First-principles data

formula  case  theory  remark  log10 uptake-rate ratio, Co(0001) over HfO₂, at 150 °C (lower bound)  log10 uptake-rate ratio, Co(0001) over HfO₂, at 250 °C (lower bound)  log10 uptake-rate ratio, Co(0001) over HfO₂, at 350 °C (lower bound)  upper limit of the common logarithm of the uptake rate on Co(0001) divided by that on HfO₂, 150 °C  upper limit of the common logarithm of the uptake rate on Co(0001) divided by that on HfO₂, 250 °C  upper limit of the common logarithm of the uptake rate on Co(0001) divided by that on HfO₂, 350 °C
bare Co(0001) versus amorphous HfO2 with 6.7 OH per nm²  initial uptake of tetrakis(dimethylamido)hafnium after the inhibitor acetylacetone (enol) (100 Pa; a full layer wherever it stays), precursor at 10 Pa  transition-state theory on r²SCAN+rVV10 (no better than guessing on published processes)  this method missed its lab check on sticking probabilities; first steps on ideal surfaces, not a film's selectivity; one patch of a glass that a learned potential made; the limits are for a further step that takes 1 s or no time; this approach missed its lab check on selectivity; uptake on Co(0001) is rough; uptake on HfO2 may be too low  -10.3  -8.1  -6.6  -3.5  0.1  2.2